DFT results

Calculations on Ca₂RuSbO₇ (Imma, #74) with DFT-r2SCAN yield a density of 5.05 g/cm³, an energy above competing phases of 21 meV/atom and a cohesive energy of 5.14 eV/atom. With r²SCAN+rVV10, we obtain for Ru2AgP3 (Pm) a density of 7.51 g/cm³, an energy above competing phases of 92 meV/atom and a cohesive energy of 5.00 eV/atom. Calculations on ZrTa₂O₇ (P1̄, #2) with r²SCAN+rVV10 yield a density of 7.71 g/cm³, an energy above competing phases of 46 meV/atom and a cohesive energy of 7.55 eV/atom. With DFT-r2SCAN, we obtain for BiAlO₃ (Pcca, #54) a density of 7.06 g/cm³, an energy above competing phases of 46 meV/atom and a cohesive energy of 5.13 eV/atom. As measured, BiAlO3 (perovskite, R3c) has a density of 8.201 g/cm³ (from unit-cell volume). With r²SCAN+U, we obtain for VO₂(M1) a density of 4.64 g/cm³ and an energy above competing phases of 9 meV/atom. In experiments on VO2 (P21/c), the density is 4.654 g/cm³. With DFT-PBEsol, we obtain for Mn₂MoGe (Fm3̄m, #225) a density of 9.48 g/cm³, an energy above competing phases of 55 meV/atom and a states at Fermi level of 0.51 per eV per atom. With r²SCAN+U, we obtain for AlRuVO5 (P4/nmm) a density of 4.39 g/cm³ and an energy above competing phases of 250 meV/atom. Calculations on Sc₃Se₃S (C2/c, #15) with r²SCAN+rVV10 yield a density of 4.41 g/cm³, an energy above competing phases of 8 meV/atom, a cohesive energy of 5.44 eV/atom and a states at Fermi level of 0.38 per eV per atom. With DFT-r2SCAN, we obtain for YHf3N5 (Cmcm) a density of 10.21 g/cm³, an energy above competing phases of -43 meV/atom and a cohesive energy of 7.20 eV/atom. With DFT-r2SCAN, we obtain for YNi2Au3 (F-43m) a density of 13.35 g/cm³, an energy above competing phases of 44 meV/atom, a cohesive energy of 4.41 eV/atom and a states at Fermi level of 0.35 per eV per atom. With DFT-r2SCAN, we obtain for Cs2TlGeTe4 (C2) a density of 5.27 g/cm³, an energy above competing phases of 31 meV/atom and a cohesive energy of 2.72 eV/atom. Calculations on PrZrCl₇ (P2₁, #4) with r²SCAN+rVV10 yield a density of 3.24 g/cm³ and an energy above competing phases of 80 meV/atom. Calculations on FeScAlCrTe₆ (P2₁/m, #11) with r²SCAN+rVV10 yield a density of 5.22 g/cm³, an energy above competing phases of 36 meV/atom and a cohesive energy of 3.76 eV/atom. Calculations on Y₂W₂O₇ (C2, #5) with r²SCAN+U yield a density of 7.98 g/cm³ and an energy above competing phases of 152 meV/atom. With r²SCAN+rVV10, we obtain for Na2TeI6 (P312) a density of 4.23 g/cm³, an energy above competing phases of 33 meV/atom and a cohesive energy of 2.20 eV/atom. With r²SCAN+rVV10, we obtain for MnCo₂As₂ (I4/mmm, #139) a density of 7.04 g/cm³, a cohesive energy of 4.09 eV/atom and a states at Fermi level of 0.49 per eV per atom. With r²SCAN+rVV10, we obtain for BaSr₂PbO (P4/mmm, #123) a density of 6.12 g/cm³, an energy above competing phases of 27 meV/atom, a cohesive energy of 4.07 eV/atom and a states at Fermi level of 0.02 per eV per atom. Calculations on YbMnSiO5 (P-1) with DFT-r2SCAN yield a density of 6.35 g/cm³, an energy above competing phases of 9 meV/atom and a cohesive energy of 5.93 eV/atom. With r²SCAN+rVV10, we obtain for CoTiW2S6 (P-6m2) a density of 6.79 g/cm³, an energy above competing phases of 53 meV/atom, a cohesive energy of 5.49 eV/atom and a states at Fermi level of 0.23 per eV per atom. With DFT-r2SCAN, we obtain for W₂MoN₅ (Cm, #8) a density of 10.71 g/cm³. With DFT-r2SCAN, we obtain for Ti₂Mo₃Al₅ (R3̄m, #166) a density of 5.56 g/cm³, an energy above competing phases of 269 meV/atom, a cohesive energy of 4.54 eV/atom and a states at Fermi level of 0.64 per eV per atom. With r²SCAN+rVV10, we obtain for zinc-blende HgSe (F4̄3m, #216) a density of 8.00 g/cm³, an energy above competing phases of 24 meV/atom, a cohesive energy of 1.93 eV/atom and a states at Fermi level of 0.01 per eV per atom. Experiment gives HgSe (F-43m) a density of 8.26 g/cm³ (tiemannite, given as specific gravity of mineral) and a cohesive energy of 344 kJ/mol (heats of formation). With DFT-r2SCAN, we obtain for NaRh2NbO6 (R-3) a density of 5.82 g/cm³, an energy above competing phases of 119 meV/atom and a cohesive energy of 5.24 eV/atom. With DFT-r2SCAN, we obtain for Ba₄CuN₃ (P2/m, #10) a density of 4.98 g/cm³, an energy above competing phases of 50 meV/atom, a cohesive energy of 3.83 eV/atom and a states at Fermi level of 0.18 per eV per atom. With r²SCAN+rVV10, we obtain for ZrW₂O₇ (P1̄, #2) a density of 8.01 g/cm³, an energy above competing phases of 47 meV/atom, a cohesive energy of 6.96 eV/atom and a states at Fermi level of 0.06 per eV per atom. Calculations on GeV₃OS₄ (P2, #3) with r²SCAN+rVV10 yield a density of 4.22 g/cm³, an energy above competing phases of 244 meV/atom, a cohesive energy of 4.90 eV/atom and a states at Fermi level of 0.13 per eV per atom. With r²SCAN+rVV10, we obtain for AgZn3ScSe5 (Pm) a density of 5.37 g/cm³, an energy above competing phases of 98 meV/atom, a cohesive energy of 3.51 eV/atom and a states at Fermi level of 0.21 per eV per atom. Calculations on TiV₂O₄ (P2/m, #10) with r²SCAN+U yield a density of 4.72 g/cm³ and an energy above competing phases of 87 meV/atom. With DFT-r2SCAN, we obtain for Cs₃Mn₃InAsF₉ (C222, #21) a density of 5.12 g/cm³, an energy above competing phases of 79 meV/atom and a cohesive energy of 4.06 eV/atom. Calculations on Sc7Si3 (R-3) with DFT-r2SCAN yield a density of 3.18 g/cm³, an energy above competing phases of 34 meV/atom, a cohesive energy of 4.83 eV/atom and a states at Fermi level of 0.65 per eV per atom. Calculations on Cu₂TiO₅ (P6₃/mmc, #194) with DFT-r2SCAN yield a density of 4.55 g/cm³, an energy above competing phases of 332 meV/atom, a cohesive energy of 4.64 eV/atom and a states at Fermi level of 0.50 per eV per atom. Calculations on VNiB (P-62m) with DFT-r2SCAN yield a density of 7.06 g/cm³, an energy above competing phases of 98 meV/atom, a cohesive energy of 5.69 eV/atom and a states at Fermi level of 0.45 per eV per atom.